PET-OMat-S (machine-learned potential) run on Ga3Al2P5 (space group Cm), (010) facet, 3.8 Å thin film finished: surface energy σ = 0.64 J m-2
DFT-PBE run on PdNiGeSi (space group Pmc2_1), (010) facet, 12.1 Å thin film finished: surface energy σ = 1.41 J m-2
PET-OMAD-S (machine-learned potential) run on NaCl-type LuBi, (001) facet, 6.2 Å thin film finished: surface energy σ = 0.34 J m-2
PET-MAD-S 1.6 (machine-learned potential) run on C54 TiSi2 (space group Fddd), (010) surface, 10.2 Å film finished: surface energy σ = 2.03 J m-2